Computed values

1. adsorbed CH3O on the (100) surface of iridium, lateral cell area: 1.19 nm²: rev-vdW-DF2 (remark: at best metastable in rev-vdW-DF2; a forced packing, past saturation) Ē_f per adsorbate (θ = 11.8 nm⁻², zero of energy: CH4(g), H2O(g), H2(g)) 1.68 eV
2. adlayer of Me-amd on Al/Cu-terminated θ-CuAl2(101), 1.41 nm² cell, Me-amd: N,N'-dimethylacetamidinate: r²SCAN+rVV10//rev-vdW-DF2 (remark: not checked against measurements) Ē_f per adsorbate (θ = 0.7 nm⁻², zero of energy: CH4(g), NH3(g), H2(g)) 3.36 eV, Ē_f per adsorbate (θ = 1.4 nm⁻², zero of energy: CH4(g), NH3(g), H2(g)) 3.35 eV, Ē_f per adsorbate (θ = 4.3 nm⁻², zero of energy: CH4(g), NH3(g), H2(g)) 4.07 eV
3. H adatoms on Al-terminated D023-ZrAl3(110), lateral cell area: 1.47 nm²: r²SCAN+rVV10//rev-vdW-DF2 (remark: not checked against measurements; lies above a mixture of thinner and denser layers in rev-vdW-DF2) ΔE_f per adsorbate at 10.2 nm^-2 vs. H2(g), mean -0.17 eV, ΔE_f per adsorbate at 14.3 nm^-2 vs. H2(g), mean -0.11 eV, ΔE_f per adsorbate at 16.3 nm^-2 vs. H2(g), mean -0.10 eV
4. N adatom overlayer on Si/Ti-terminated Ti5Si3(0001), lateral cell area: 1.44 nm²: r²SCAN+rVV10//rev-vdW-DF2 (remark: not checked against measurements; the surface itself rearranges; run without spin, with rev-vdW-DF2's change with spin added; the program warned about an electronic state) ΔE_f per adsorbate at 6.3 nm^-2 vs. N2(g), mean -2.56 eV, ΔE_f per adsorbate at 9.0 nm^-2 vs. N2(g), mean -2.15 eV, ΔE_f per adsorbate at 12.5 nm^-2 vs. N2(g), mean -1.92 eV
5. adlayer of MeCp on Si-terminated HfSi(210) (axes b < c < a), lateral cell area: 2.14 nm²: r²SCAN+rVV10//rev-vdW-DF2 (remark: not checked against measurements) adlayer formation energy per adsorbate at 0.5/nm², with gaseous CH4 and H2 as reference states 5.64 eV, adlayer formation energy per adsorbate at 0.9/nm², with gaseous CH4 and H2 as reference states 5.63 eV, adlayer formation energy per adsorbate at 1.4/nm², with gaseous CH4 and H2 as reference states 5.64 eV, adlayer formation energy per adsorbate at 1.9/nm², with gaseous CH4 and H2 as reference states 5.65 eV, adlayer formation energy per adsorbate at 2.3/nm², with gaseous CH4 and H2 as reference states 5.81 eV, adlayer formation energy per adsorbate at 2.8/nm², with gaseous CH4 and H2 as reference states 5.98 eV
6. C5H5 adsorbed on Rh(100), lateral cell area: 1.82 nm²: optB88-vdW//rev-vdW-DF2 (remark: not checked against measurements) adlayer formation energy per adsorbate at 0.6/nm², with gaseous CH4 and H2 as reference states 3.21 eV, adlayer formation energy per adsorbate at 1.1/nm², with gaseous CH4 and H2 as reference states 3.24 eV, adlayer formation energy per adsorbate at 1.7/nm², with gaseous CH4 and H2 as reference states 3.27 eV, adlayer formation energy per adsorbate at 2.2/nm², with gaseous CH4 and H2 as reference states 3.31 eV, adlayer formation energy per adsorbate at 2.8/nm², with gaseous CH4 and H2 as reference states 3.37 eV, adlayer formation energy per adsorbate at 3.3/nm², with gaseous CH4 and H2 as reference states 3.88 eV
7. O overlayer of adatoms on Al-terminated Ni2Al3(10-11), lateral cell area: 1.21 nm²: RPBE//rev-vdW-DF2 (remark: not checked against measurements; the surface itself rearranges; lies above a mixture of thinner and denser layers in rev-vdW-DF2) ΔE_f per adsorbate at 8.3 nm^-2 vs. O2(g), mean -3.90 eV, ΔE_f per adsorbate at 10.8 nm^-2 vs. O2(g), mean -3.87 eV
8. adlayer of dmap on Al-terminated NiAl(100), 1.0 nm² cell, dmap: 1-dimethylamino-2-propoxide: rev-vdW-DF2 (remark: not checked against measurements) average formation energy ΔE_form per adsorbed species at 1.0 adsorbates/nm², with gaseous CH4, H2O, NH3 and H2 as references 1.82 eV, average formation energy ΔE_form per adsorbed species at 2.0 adsorbates/nm², with gaseous CH4, H2O, NH3 and H2 as references 2.01 eV, average formation energy ΔE_form per adsorbed species at 3.0 adsorbates/nm², with gaseous CH4, H2O, NH3 and H2 as references 2.40 eV, average formation energy ΔE_form per adsorbed species at 4.0 adsorbates/nm², with gaseous CH4, H2O, NH3 and H2 as references 2.59 eV
9. adlayer of acac on Pt(111), 1.29 nm² cell, acac: acetylacetonate: optB88-vdW//rev-vdW-DF2 (remark: not checked against measurements) Ē_f per adsorbate (θ = 0.8 nm⁻², zero of energy: CH4(g), H2O(g), H2(g)) 4.73 eV, Ē_f per adsorbate (θ = 1.6 nm⁻², zero of energy: CH4(g), H2O(g), H2(g)) 4.70 eV, Ē_f per adsorbate (θ = 2.3 nm⁻², zero of energy: CH4(g), H2O(g), H2(g)) 4.69 eV, Ē_f per adsorbate (θ = 3.1 nm⁻², zero of energy: CH4(g), H2O(g), H2(g)) 4.90 eV, Ē_f per adsorbate (θ = 4.7 nm⁻², zero of energy: CH4(g), H2O(g), H2(g)) 5.29 eV
10. atomic O overlayer on Al/Cu-terminated η2-CuAl(001) (b < c < a setting), lateral cell area: 1.23 nm²: RPBE//rev-vdW-DF2 (remark: not checked against measurements; the surface itself rearranges; at best metastable in rev-vdW-DF2; may be far too high, as forms that rebuild the surface were set aside) ΔE_f per adsorbate at 10.6 nm^-2 vs. O2(g), mean -3.38 eV
11. C2H5C5H4 overlayer on Al–Ru-terminated RuAl(110), lateral cell area: 1.77 nm²: rev-vdW-DF2 (remark: not checked against measurements; a forced packing, past saturation) adlayer formation energy per adsorbate at 4.5/nm², with gaseous CH4 and H2 as reference states 6.46 eV
12. adlayer of CoCp on Co/Si-terminated CoSi2(110), lateral cell area: 1.62 nm²: rev-vdW-DF2 (remark: not checked against measurements) ΔE_f per adsorbate at 4.3 nm^-2 vs. Co(s), CH4(g), H2(g), mean 5.22 eV